Computed values

* BiCuO3 in Pnma: r2SCAN meta-GGA mean linear thermal expansivity at 1000 K 8.3 ppm/K
* MgV2O2F8 in C2/m: HSE06 hybrid DFT ε∞ 2.22, refractive index n 1.49, optical anisotropy Δn 0.058, reflectance R (hν < Eg) 0.039, optical polarizability 12.4 Å³ per formula unit
* Sr4CrTaO8 in Cmmm: r2SCAN+U Ta a-axis RMS displacement at 298 K 0.049 Å, Ta rms displacement from equilibrium along b, ⟨u_b²⟩^(1/2), at 298 K 0.061 Å, u_rms of Ta along c at 298 K 0.049 Å, O a-axis RMS displacement at 298 K 0.092 Å, O rms displacement from equilibrium along b, ⟨u_b²⟩^(1/2), at 298 K 0.084 Å, u_rms of O along c at 298 K 0.091 Å
* RbSm2CuS4 in Cmcm: r2SCAN meta-GGA Rb a-axis RMS displacement at 298 K 0.112 Å, Rb rms displacement from equilibrium along b, ⟨u_b²⟩^(1/2), at 298 K 0.110 Å, u_rms of Rb along c at 298 K 0.144 Å, Sm a-axis RMS displacement at 298 K 0.080 Å, Sm rms displacement from equilibrium along b, ⟨u_b²⟩^(1/2), at 298 K 0.089 Å, u_rms of Sm along c at 298 K 0.088 Å
* Sr2CoO2Cl2 in I4/mmm: r2SCAN+U u_rms of Sr along c at 298 K 0.094 Å, root-mean-square displacement of strontium perpendicular to the c axis at 298 K 0.086 Å, u_rms of Co along c at 298 K 0.103 Å, root-mean-square displacement of cobalt perpendicular to the c axis at 298 K 0.068 Å, u_rms of O along c at 298 K 0.111 Å, root-mean-square displacement of oxygen perpendicular to the c axis at 298 K 0.080 Å
* Ba5(BO3)3(CN) in C222_1: r2SCAN meta-GGA largest linear electro-optic coefficient 0.49 pm/V, maximum n³r 2.70 pm/V, highest n³r normalized by the relative permittivity in the field direction 0.21 pm/V
* CrSiAsO in Pmc2_1, T/K = 300: r2SCAN meta-GGA heat-carrier mean free path (median) 19 nm, median group velocity vg of the heat carriers 2.9 km/s, median phonon scattering time for heat-carrying modes 6.3 ps
* Sr2ScInS5 in Cmc2_1: r2SCAN meta-GGA ε∞ 5.60, ionic dielectric constant 10.7, refractive index n 2.37, optical anisotropy Δn 0.072, reflectance R (hν < Eg) 0.165, optical polarizability 30.8 Å³ per formula unit
* Ba3In2O5Te in P4/mmm: r2SCAN meta-GGA (remark: has imaginary modes) lowest phonon frequency ω_min (imaginary shown as negative) -25 cm⁻¹
* Yb4OCl6 in P6_3mc: r2SCAN meta-GGA wavenumber of the highest-lying longitudinal polar phonon 432 cm⁻¹
* rhombohedral boron nitride, mobile holes (h⁺): HSE06 + spin-orbit coupling Seebeck coefficient α for a doping density of 1e+18/cm³ at 600 K 755 μV K⁻¹, Seebeck coefficient α for a doping density of 1e+19/cm³ at 600 K 557 μV K⁻¹, Seebeck coefficient α for a doping density of 1e+20/cm³ at 600 K 359 μV K⁻¹, Seebeck coefficient α for a doping density of 1e+21/cm³ at 600 K 163 μV K⁻¹
* ScGe2 in I41/amd: r2SCAN meta-GGA energy below which phonons contribute half of the electrical resistivity at 77 K 15 meV
* Zn3TeSe2 in Cc: r2SCAN+rVV10 F_vib(50 K) 26 meV/atom, F_vib(100 K) 21 meV/atom, F_vib(200 K) -1 meV/atom, F_vib(298 K) -35 meV/atom, F_vib(600 K) -182 meV/atom, F_vib(1000 K) -436 meV/atom
* calcium chromate in Cmcm, free carriers (electrons): r2SCAN + spin-orbit coupling Seebeck coefficient α for a doping density of 1e+18/cm³ at 900 K -873 μV K⁻¹, Seebeck coefficient α for a doping density of 1e+19/cm³ at 900 K -675 μV K⁻¹, Seebeck coefficient α for a doping density of 1e+20/cm³ at 900 K -476 μV K⁻¹, Seebeck coefficient α for a doping density of 1e+21/cm³ at 900 K -278 μV K⁻¹
* MgPt5P in P4/mmm: PBEsol + spin-orbit coupling electron-phonon resistivity at 300 K 20.0 uOhm cm
* CdC2O2N2H6I2 in P-1, electrons: HSE06 + spin-orbit coupling Seebeck coefficient α for a doping density of 1e+18/cm³ at 900 K -724 μV K⁻¹, Seebeck coefficient α for a doping density of 1e+19/cm³ at 900 K -526 μV K⁻¹, Seebeck coefficient α for a doping density of 1e+20/cm³ at 900 K -328 μV K⁻¹, Seebeck coefficient α for a doping density of 1e+21/cm³ at 900 K -135 μV K⁻¹
* Na4TeO5 in P-1, free carriers (electrons): r2SCAN + spin-orbit coupling highest power factor normalised by the relaxation time at 300 K 2.8 ×10¹⁰ W/(m K² s), highest power factor normalised by the relaxation time at 600 K 7.6 ×10¹⁰ W/(m K² s), highest power factor normalised by the relaxation time at 900 K 13 ×10¹⁰ W/(m K² s)
* FeGeSe in P2_1/c: r2SCAN + spin-orbit coupling (remark: The undoped crystal's own electrons and holes change the coefficient by 10 μV/K or more up to 10²⁰ per cm³ at 600 K and up to 10²⁰ at 900 K, and the second set's often at heavier doping and lower temperature too. Those values, of which some even have their sign reversed, hang on the gap, and on giving electrons and holes the same relaxation time. r2SCAN usually makes a gap too narrow) Seebeck coefficient at zero doping and 300 K with 1/τ(E) ∝ DOS(E) -766 μV K⁻¹, Seebeck coefficient at zero doping and 600 K with 1/τ(E) ∝ DOS(E) -406 μV K⁻¹, Seebeck coefficient at zero doping and 900 K with 1/τ(E) ∝ DOS(E) -275 μV K⁻¹
* Mn3Al5 in I4/mmm: DFT (PBEsol) electron-phonon resistivity at 300 K 22.0 uOhm cm
* CaAg2V4O12 in P4/nbm: r2SCAN meta-GGA formation energy from the elements -2.33 eV atom⁻¹
* bismuth(III) selenide in P2_1/m: r2SCAN+rVV10 bismuth phonon band centre 72 cm⁻¹, selenium phonon band centre 118 cm⁻¹
* LaNb4O6 in P4/mmm: r2SCAN meta-GGA shortest Nb–O distance 2.04 Å, shortest La–O distance 2.77 Å
* antiperovskite Sr3GeO in Pnma, mobile holes (h⁺): r2SCAN + spin-orbit coupling (remark: The undoped crystal's own electrons and holes change the coefficient by 10 μV/K or more up to 10¹⁸ per cm³ at 600 K and up to 10¹⁹ at 900 K, and the second set's often at heavier doping and lower temperature too. Those values hang on the gap, and on giving electrons and holes the same relaxation time. r2SCAN usually makes a gap too narrow. HSE06 gives these bands a gap of 0.70 eV) Seebeck coefficient α for a doping density of 1e+18/cm³ at 900 K 107 μV K⁻¹, Seebeck coefficient α for a doping density of 1e+19/cm³ at 900 K 362 μV K⁻¹, Seebeck coefficient α for a doping density of 1e+20/cm³ at 900 K 213 μV K⁻¹, Seebeck coefficient α for a doping density of 1e+21/cm³ at 900 K 75 μV K⁻¹
* tellurium trioxide in Pnma: r2SCAN meta-GGA convex hull distance ΔE_hull 17 meV/atom, atomisation energy per atom 3.61 eV atom⁻¹, density 6.18 g/cm3, formation energy with SOC -0.896 eV atom⁻¹; vs lab value: TeO3 (R-3c): density 5.1 g/cm³, formation enthalpy -348 kJ/mol (298 K)